Computed values

Formula, Space group, Functional, Remark, Result
Zr3RhAl3Ge2 (zirconium rhodium aluminum germanide), "P-62m, No. 189", PET-OMat-S (machine-learned potential), -, c44 79.58 GPa; Voigt-Reuss-Hill Poisson ratio ν_VRH 0.329; aggregate compressional wave velocity V_P 5.415 km s⁻¹; transverse elastic wave velocity in the polycrystal 2.737 km s⁻¹; elastic Debye temperature θ_D 351.4 K
Cd3HgZn2Te6 (cadmium mercury zinc telluride), "P3m1, No. 156", GGA-PBEsol, without LO-TO splitting, top zone-centre optical mode 187 1/cm
MgSiSe3, "R-3, No. 148", GGA-PBEsol, -, atomic volume 21.0 Å3/atom
Sc3In2YN6 (scandium indium yttrium nitride), "P2/m, No. 10", r²SCAN, -, effective mass of electrons 0.35 m₀